Computed values

Q: What does DFT-r2SCAN give for monoclinic Mn12Ge5 (C2/m)?
A: The maximum local moment m_max is 3.72 μB, the Js is 0.00 T, the magnitude of the spin polarization at the Fermi level is 0.00 % and the FM stabilisation energy against the most favourable competing order is -82 meV per magnetic atom.

Q: What does DFT-r2SCAN give for orthorhombic HfFeAl (Cmcm)?
A: The maximum local moment m_max is 2.40 μB, the Js is 0.00 T, the magnitude of the spin polarization at the Fermi level is 0.00 % and the FM stabilisation energy against the most favourable competing order is -12 meV per magnetic atom.

Q: What does DFT-r2SCAN give for CeB4 (P4/mbm)?
A: The maximum local moment m_max is 0.22 μB, the Js is 0.06 T and the magnitude of the spin polarization at the Fermi level is 30 %.

Q: What does DFT-r2SCAN give for cubic Mn3Co8Si5 (Pm-3m)?
A: The maximum local moment m_max is 3.19 μB, the Js is 1.15 T, the magnitude of the spin polarization at the Fermi level is 100 % and the FM stabilisation energy against the most favourable competing order is 90 meV per magnetic atom.

Q: What does DFT-r2SCAN give for Ti2Co5GaB2 (P4/mbm)?
A: The maximum local moment m_max is 0.55 μB, the Js is 0.17 T, the magnitude of the spin polarization at the Fermi level is 70 % and the FM stabilisation energy against the most favourable competing order is 7 meV per magnetic atom.

Q: What does DFT-HSE06 give for triclinic Mg3InV16O36 (P1) (remark: the magnetic order is undecided)?
A: The maximum local moment m_max is 1.31 μB, the Js is 0.05 T and the FM stabilisation energy against the most favourable competing order is -7 meV per magnetic atom.

Q: What does r2SCAN+U give for Ba4CeMn3O12 (R-3m)?
A: The maximum local moment m_max is 2.55 μB, the Js is 0.00 T and the FM stabilisation energy against the most favourable competing order is -28 meV per magnetic atom.

As measured, Fe2TiAl (phase not stated) has a saturation moment per atom of 0.0275 μB (4.2 K).
Q: What does DFT-r2SCAN give for Heusler Fe2TiAl?
A: The maximum local moment m_max is 0.79 μB, the Js is 0.23 T, the magnitude of the spin polarization at the Fermi level is 93 % and the FM stabilisation energy against the most favourable competing order is 26 meV per magnetic atom.